HfO₂/SiO₂ on (001) Si₀.₅Ge₀.₅ coherently strained to silicon, Si atom (bonded to 1 O at 1.64 Å and 3 Si at 2.32 to 2.43 Å; 0.6 Å into the Si0.5Ge0.5 from the Si0.5Ge0.5/SiO2 interface at the channel's lower face) in a stack by HSE06 (remark: one small model of the interface; the alloy is an ordered stand-in) => IAO atomic charge of silicon in the electronic ground state 0.58 e
bare a-InGaZnO₄, Cl atom (bonded to O and Zn of the surface) of reacted Cl2 (split into Cl (on Zn) and Cl (on O and Zn)), surface coverage 0.86 nm⁻² by PBEsol ΔSCF on r2SCAN+rVV10 geometries (remark: not checked against measurements; one small patch, and a learned potential made the glass; other products may be lower; less sure, as electrons probably drifted into a level that the hole pulls down) => Cl 2p3/2 binding energy shift relative to Cl bonded to Cl in gas-phase Cl₂ -1.08 eV